At the HSE06 level, Au_{i} diffusion in theta-aluminum(III) oxide (path: the lowest for long-range travel along one line, charge +1) (remark: a rival form or path lies close; not checked against measurements) shows an activation volume for migration (positive when the barrier increases with pressure) of 0.9 Å³, a strain derivative of the migration barrier for biaxial strain in the (001) plane (tensile positive) of -11 meV/% and a slope of the hopping barrier versus tensile strain for uniaxial loading along [100] of 34 meV/%.
According to r²SCAN, La_{i} diffusion in α-quartz germanium(IV) oxide in P3121 (path: the lowest for long-range travel along one line, charge +3) (remark: a rival form or path lies close; depends on the cell's size; not checked against measurements) has an activation volume for migration (positive when the barrier increases with pressure) of -2.1 Å³, a strain derivative of the migration barrier for biaxial strain in the (001) plane (tensile positive) of -12 meV/%, a smallest signed change in migration barrier per unit tensile strain over all orientations, uniaxial stress along [100] of -103 meV/% and an upper limit over orientations of the slope of hopping barrier versus tensile strain, uniaxial loading along [100] of 46 meV/%.